Computed values

Q: What does CCSD(T) with measured sublimation enthalpies give for the reaction Mo(PhEt)2(g) → Mo(s) + 2 PhEt(g) (PhEt: ethylbenzene)?
A: The change in enthalpy on reaction, ΔH, at 298 K is -1.45 eV.

Task: estimate the r2SCAN result for interstitial O in HfZrO4 (Pc) (net spin 0 μB at charge +2 and 1 μB at charge +1, in a metastable form at charge +1) (remark: one charge is never the lowest (negative U); this method missed its lab check).
Answer: charge-state transition level (2+/+) referenced to the VBM 0.46 eV and charge-state transition level (2+/+) under the CBM 4.00 eV